{"compound": "PbNi2V2O8", "space_group": "I41cd", "method": "r2SCAN+U", "bulk modulus [GPa]": 95}
{"compound": "rhombohedral Si8Te7S", "space_group": "R3m", "method": "r2SCAN+rVV10", "calculated band gap [eV]": 0.00}
{"compound": "tetragonal Ga5PdPa", "space_group": "P4/mmm", "method": "Ziman's formula (on r2SCAN's electron-phonon coupling, with PBEsol's spin-orbit correction)", "rise of the phonon-limited resistivity with temperature at 300 K in r2SCAN, with any correction for spin-orbit coupling [% per K]": 0.351}
{"compound": "monoclinic AuGeAs", "space_group": "C2", "method": "G₀W₀@r2SCAN (with r2SCAN's spin-orbit coupling added)", "calculated least direct gap by G0W0 with spin-orbit coupling [eV]": 0.77, "calculated excess of the least direct gap over the band gap by G0W0 with spin-orbit coupling [eV]": 0.28}
{"compound": "tetragonal Y4Ge2N", "space_group": "I4/mmm", "method": "DFT (r2SCAN)", "mean ε2 of the transitions between bands from 800 to 2500 nm": 15.5, "mean absorption of a small sphere in water from 700 to 1350 nm [μm² per μm³]": 7.6, "mean absorption of a small sphere in water from 400 to 700 nm [μm² per μm³]": 16.1}
{"compound": "monoclinic Sn2CuAs3", "space_group": "Cc", "method": "DFT (r2SCAN)", "share of the positive part of the expansion at 300 K that modes with a negative Grüneisen parameter cancel, by r2SCAN [%]": 16, "mean linear thermal expansion at 300 K in the full quasi-harmonic approximation by r2SCAN [10⁻⁶/K]": 7.5, "adiabatic warming under pressure at 300 K by r2SCAN [K/GPa]": 4.22}
{"compound": "Sc2MgN", "space_group": "Pmmn", "method": "r2SCAN, at 300 K with vibrations", "volume at 300 K with vibrations by r2SCAN [Å³ per atom]": 17.66}
{"compound": "tetragonal BeCu2SiTe4", "space_group": "I-42m", "method": "DFT (r2SCAN)", "shear modulus [GPa]": 31, "Young's modulus [GPa]": 80}
{"compound": "hexagonal Laves phase Cr2Ta", "method": "DFT (r2SCAN)", "shear modulus [GPa]": 90, "Young's modulus [GPa]": 241}
{"compound": "MnAl2Si", "space_group": "P63/mmc", "method": "DFT (r2SCAN)", "magnetic moment [μB/atom]": 0.00}
{"compound": "orthorhombic NO2TaF6", "space_group": "Cmmm", "system": "(0 1 0) surface plane", "method": "r2SCAN+rVV10", "surface energy [J/m2]": 0.16}
{"compound": "rhombohedral BiGdO3", "space_group": "R-3", "method": "DFT (r2SCAN)", "bulk modulus [GPa]": 75}